Simulation summary

HSE06-D3(BJ)//r2SCAN+rVV10 predicts that the reaction O-AlEt2* + O3 → O-AlEt(CH2CH2-OOOH)* (oxidant's insertion; following O-H* + AlEt3 → O-AlEt2* + C2H6; the grafted Al is bonded to one O and one OH of the surface) on hydroxylated α-Al2O3(0001) surface (15.3 bridging OH nm⁻²) (1.37 nm² simulation cell) (remark: not checked against measurements; a barrierless path may exist; a lower path may exist; its electronic state is in doubt; one determinant describes ozone poorly) has an activation barrier (largest rise from a minimum to a saddle) of 0.26 eV.